Calculated properties

We ran r2SCAN+rVV10 on monoclinic Ag2ZnSiTeSe3 in #8 and found that its net magnetization is 0.0 μB/atom.
We ran DFT-r2SCAN on tetragonal IrPd2Be3 in #123 and found that its net magnetization is 0.0 μB/atom.
When thortveitite-type Zn2P2O7 is calculated with DFT-r2SCAN, the net magnetization is 0.0 μB/atom.
We ran r2SCAN+U on hexagonal CrP3O9 in #188 and found that its net magnetization is 0.0 μB/atom.
We ran DFT-r2SCAN on hexagonal Ti2Al in #194 and found that its net magnetization is 0.0 μB/atom.
We ran DFT-r2SCAN on monoclinic HfZr2C2 in #15 and found that its net magnetization is 0.0 μB/atom.
When MoTeSe in P-3m1 is calculated with r2SCAN+D4, the net magnetization is 0.0 μB/atom.
We ran DFT-PBEsol on spinel CdRh2O4 and found that its net magnetization is 0.0 μB/atom.
When tetragonal Ni2PtSi in #140 is calculated with DFT-r2SCAN, the net magnetization is 0.0 μB/atom.
We ran r2SCAN+D4 on BiSiTe3 in P-31m and found that its net magnetization is 0.0 μB/atom.
When cubic (NH4)7SbH4(TeBr6)4 in #215 is calculated with HSE06+D3, the net magnetization is 0.0 μB/atom.
We ran DFT-r2SCAN on rhombohedral Mg2Cr3SbS8 in #166 and found that its net magnetization is 0.0 μB/atom.